(0001) surface of β-Si3N4 with 6.0 OH and 6.0 NH groups per square nanometre, butanal adsorbed, A = 1.50 nm² per cell by optB88-vdW//r2SCAN+rVV10 (remark: not checked against measurements; the slab has a lower form) => energy change on adsorption of the intact molecule (negative if bound) -0.84 eV
aqueous conversion of [Cu(H2NSO3)(H2O)3] (roughly tetrahedral, singlet, ligand bound by 1 amide N) to [Cu(H2NSO3)(H2O)2] (T-shaped, singlet, ligand bound by 1 amide N), balanced by liquid water; ligand, in any protonation state: sulfamate by ωB97M-V/SMD//B3LYP-D4 with no outer waters (remark: not checked against measurements) => standard Gibbs energy change (ΔG°, 25 °C) -5.1 kJ mol⁻¹
the reaction AlH(N(CH3)3)* → AlH* + N(CH3)3* on Mo(110) by harmonic transition-state theory on optB88-vdW//rev-vdW-DF2 (remark: the same calculation in rev-vdW-DF2 missed its lab check on barriers) => base-10 logarithm of the forward reaction rate constant in s⁻¹ at 200 °C 1.3, base-10 logarithm of the forward reaction rate constant in s⁻¹ at 300 °C 3.4, base-10 logarithm of the forward reaction rate constant in s⁻¹ at 400 °C 4.9, log10(k_rev/s⁻¹) at 300 °C, per site at unit coverages 6.5
fluorine incorporated in place of oxygen in an amorphous In-Ga-O network (In-to-Ga ratio of 2 to 1), relative to half a molecule each of F2 and O2, electron chemical potential at the CBM, O site with original nearest neighbours Ga at 1.87, 1.89 Å and In at 2.41, 2.47 Å by HISS (remark: a learned potential made the glass; not checked against measurements; one site in one model) => defect formation energy E^f[X^q] for q = +1 0.15 eV, defect formation energy E^f[X^q] for q = -1 0.06 eV
a regular In-O bond near the interface of amorphous Al2O3 on amorphous In3GaZn2O8, 1.7 Å into the amorphous In3GaZn2O8 from interface 1, total charge 0, reaction: among the atoms of In-O + HF, a step that breaks In-O, Zn-O, O-Al and O-H and forms Ga-F, In-O, In-O and O-H by r2SCAN+rVV10 + transition-state theory with a kT/h prefactor (remark: one path at one site in one model; a more direct path may be much lower; not checked against measurements) => decadic logarithm of the forward rate constant in 1/s, corrected for zero-point energy, at 125 °C 4.2, decadic logarithm of the forward rate constant in 1/s, corrected for zero-point energy, at 400 °C 8.0, log10 of the ZPE-corrected reverse rate constant in s⁻¹ at 125 °C -6.9, log10 of the ZPE-corrected reverse rate constant in s⁻¹ at 400 °C 1.5
amorphous HfO2 with 6.7 OH per nm², reaction O-H* + SnCl4 → O-SnCl3* + HCl, 1.19 nm² cell by rev-vdW-DF2//r2SCAN+rVV10 (remark: not checked against measurements; one patch of a glass that a learned potential made) => reaction energy before product desorption, relative to the separated reactants -0.41 eV, ΔE_r for non-interacting reactants going to non-interacting products -0.29 eV, by-product desorption energy 0.12 eV
electron-attachment-induced cleavage of vapor-phase VOBr into neutral VBr and the atomic oxygen anion by r2SCAN-D4//ωB97X-D3(BJ) (remark: not checked against measurements) => thermodynamic threshold (T = 0 K) 4.97 eV
pristine bixbyite In2O3(111) surface, ligand transfer O* + TiF4 → O-TiF3* + F*, which hands F to a top In atom (originally bonded to 5 O), surface area of 1.78 nm² per cell by RPBE//r2SCAN+rVV10 (remark: not checked against measurements; the ligand ends on another atom) => reaction energy with the separated reactants as the zero of energy -0.57 eV, energy of reaction at the most stable site found, referenced to the separated reactants -0.53 eV